| Compound | System | Functional | Remark | Result |
|---|---|---|---|---|
| OH-terminated amorphous SiO2 (4.1 OH nm⁻²) | Si atom (in a molecule with no bond to the surface; bonded to 3 Cl and Si; one of 2 alike) of intact adsorbed Si2Cl6, at a coverage of 0.69/nm² | r²SCAN+rVV10 | one small patch, and a learned potential made the glass; the surface is metastable, as it has a lower form | minimum Si–Cl bond length 2.02 Å; Si-Cl bond length (max) 2.04 Å; silicon–silicon bond length 2.33 Å; z − z(top heavy atom of the adsorbate-free surface) 0.4 Å |
| (0001)-oriented α-Al2O3 with its surface hydroxylated to 15.3 bridging OH per nm² | Si atom (bonded to 3 Cl and Si, and to O of the surface) of intact adsorbed Si2Cl6, at a coverage of 0.73/nm² | r²SCAN+rVV10 | partly dissociated, with a bond stretched by over 18%; a bond of the surface opens | minimum Si–Cl bond length 2.11 Å; Si-Cl bond length (max) 2.45 Å; silicon–silicon bond length 2.36 Å; d(Si–O_surf) 1.61 Å; z − z(top heavy atom of the adsorbate-free surface) 2.1 Å |
| clean surface of InGaZnO4 in the amorphous phase | Si atom (in Cl5Si2; bonded to 3 Cl and Si) of reacted Si2Cl6 (split into Cl5Si2 (on O and Zn) and Cl (on Ga)), at a coverage of 0.86/nm² | r²SCAN+rVV10 | one small patch, and a learned potential made the glass; other products may be lower | minimum Si–Cl bond length 2.02 Å; Si-Cl bond length (max) 2.14 Å; silicon–silicon bond length 2.37 Å; z − z(top heavy atom of the adsorbate-free surface) 1.4 Å |
| β-Si3N4(0001) slab terminated by 6.0 NH2 and 6.0 NH per square nanometer of surface | Si atom (bonded to 2 Cl, and to N of the surface) of intact adsorbed SiCl2, at a coverage of 0.67/nm² | r²SCAN+rVV10 | at best metastable, as a reacted form is lower | minimum Si–Cl bond length 2.17 Å; Si-Cl bond length (max) 2.18 Å; d(Si–N_surf) 1.93 Å; z − z(top heavy atom of the adsorbate-free surface) 1.7 Å |
| (OH + H)/AlN(10-10) (one Al-OH bond per top Al, one N-H bond per top N) | Si atom (in Cl3Si; bonded to 3 Cl, and to O of the surface) of reacted SiCl4 (split into Cl3Si (on O) and Cl (with no bond to the surface)), at a coverage of 1.08/nm² | r²SCAN+rVV10 | the surface is metastable, as it has a lower form; other products may be lower | minimum Si–Cl bond length 2.02 Å; Si-Cl bond length (max) 2.06 Å; d(Si–O_surf) 1.59 Å; z − z(top heavy atom of the adsorbate-free surface) 1.5 Å |
| hydroxylated m-HfO2(-111) with terminal and bridging OH coverages of 2.3 and 2.3 nm⁻² | Si atom (in Cl3Si; bonded to 3 Cl, and to 2 O of the surface) of reacted SiCl4 (split into Cl3Si (on Hf and O) and Cl (on Hf)), at a coverage of 0.76/nm² | r²SCAN+rVV10 | other products may be lower | minimum Si–Cl bond length 2.12 Å; Si-Cl bond length (max) 2.15 Å; shortest Si–O bond length to the surface 1.69 Å; longest Si–O bond length to the surface 1.75 Å; z − z(top heavy atom of the adsorbate-free surface) 0.7 Å |